Simulation summary

r2SCAN+U predicts that CuGeTeO6 (C2/c) has a nearest neighbours (Ge–O) of 1.86 Å, a nearest neighbours (Te–O) of 1.91 Å and a nearest neighbours (Cu–O) of 1.98 Å. DFT-r2SCAN predicts that orthorhombic Ir2NiGe (iridium nickel germanide) (No. 69) has a mean Bader basin volume (Ir) of 16.1 Å³, a mean Bader basin volume (Ni) of 9.9 Å³ and a mean Bader basin volume (Ge) of 10.7 Å³. DFT-r2SCAN gives Ba2CaAsO6 (Fm-3m) a mean Bader basin volume (Ba) of 22.3 Å³, a mean Bader basin volume (Ca) of 10.8 Å³, a mean Bader basin volume (As) of 5.8 Å³ and a mean Bader basin volume (O) of 13.2 Å³. DFT-r2SCAN predicts that tetragonal intermetallic V5Fe4Zn (No. 123) has a formation energy of -0.04 eV/atom. r2SCAN+U gives monoclinic Na4LiNi5O10 (sodium lithium nickel oxide) (No. 12) a formation energy of -1.38 eV/atom. r2SCAN+rVV10 predicts that cubic In2Sr6ON (No. 225) has a mean Bader basin volume (Sr) of 21.4 Å³, a mean Bader basin volume (In) of 58.3 Å³, a mean Bader basin volume (O) of 18.3 Å³ and a mean Bader basin volume (N) of 21.0 Å³. DFT-r2SCAN gives IrSb3 (Im-3) an electrons per atom (filled shells, Ir 5d) of 8.1, a band centre from the valence band top (filled shells, Ir 5d) of -3.43 eV, an electrons per atom (filled shells, Sb 5s) of 1.7, a band centre from the valence band top (filled shells, Sb 5s) of -9.88 eV, an electrons per atom (filled shells, Sb 5p) of 3.2 and a band centre from the valence band top (filled shells, Sb 5p) of -3.65 eV. r2SCAN+rVV10 gives monoclinic Ta2PdSe6 (tantalum palladium selenide) (No. 12) a states at the Fermi level per eV per atom of its element (Pd 4d) of 0.049, a states at the Fermi level per eV per atom of its element (Ta 5d) of 0.41 and a states at the Fermi level per eV per atom of its element (Se 4p) of 0.045. DFT-r2SCAN gives orthorhombic intermetallic Mg6Pd (No. 63) a states at the Fermi level of 0.35 per eV per atom. DFT-r2SCAN predicts that Tm6Cu16Al7 (Fm-3m) has a permittivity at 633 nm (ε1) of -9.2 and a permittivity at 633 nm (ε2) of 15. r2SCAN+U predicts that triclinic Ra3TiTa2O9 (radium titanium tantalum oxide) (No. 2) has a volume of 14.4 Å³/atom. DFT-r2SCAN gives orthorhombic SrCoGe2 (strontium cobalt germanide) (No. 63) a quadrupole coupling size (Co) of 24.6 MHz, a highest NQR line (Co) of 5.22 MHz, a field gradient Vzz (Ge) of 7.10 ×10²¹ V/m², a field gradient's asymmetry (Ge) of 0.44, a quadrupole coupling size (Ge) of 33.6 MHz and a highest NQR line (Ge) of 5.52 MHz.